* a single In adatom at an A step (with a square microfacet) of Hf(0001): transition-state theory on RPBE with PBEsol's prefactor (remark: the same calculation in r2SCAN+rVV10 missed its lab check on barriers; the program warned about an electronic state; the slab's magnetism may be an artefact) Γ_edge per path for hops along the step foot at 25 °C 5.7e+06 s⁻¹, Γ_edge per path for hops along the step foot at 100 °C 7.9e+07 s⁻¹, Γ_edge per path for hops along the step foot at 250 °C 1.6e+09 s⁻¹, Γ_edge per path for hops along the step foot at 400 °C 8.4e+09 s⁻¹
* isolated palladium adatom at a B step on Pd(111): transition-state theory on PBEsol (remark: the same calculation in r2SCAN+rVV10 missed its lab check on barriers; the program warned about an electronic state) Γ_edge per path for hops along the step foot at 25 °C 5100 s⁻¹, Γ_edge per path for hops along the step foot at 100 °C 270000 s⁻¹, Γ_edge per path for hops along the step foot at 250 °C 2.6e+07 s⁻¹, Γ_edge per path for hops along the step foot at 400 °C 3.2e+08 s⁻¹
* Ag adatom at a close-packed Ir(100) step: transition-state theory on RPBE with r2SCAN+rVV10's prefactor (remark: the same calculation in r2SCAN+rVV10 missed its lab check on barriers) Γ_edge per path for hops along the step foot at 25 °C 1.7e+08 s⁻¹, Γ_edge per path for hops along the step foot at 100 °C 1.2e+09 s⁻¹, Γ_edge per path for hops along the step foot at 250 °C 1.1e+10 s⁻¹, Γ_edge per path for hops along the step foot at 400 °C 3.9e+10 s⁻¹
* Nb/Ti(0001) (single adatom, B step, triangular microfacet): transition-state theory on RPBE with PBEsol's prefactor (remark: the same calculation in r2SCAN+rVV10 missed its lab check on barriers; the adatom is metastable, as it's lower once it enters or rearranges the surface) Γ_edge per path for hops along the step foot at 25 °C 1e+07 s⁻¹, Γ_edge per path for hops along the step foot at 100 °C 1.2e+08 s⁻¹, Γ_edge per path for hops along the step foot at 250 °C 2.2e+09 s⁻¹, Γ_edge per path for hops along the step foot at 400 °C 1.1e+10 s⁻¹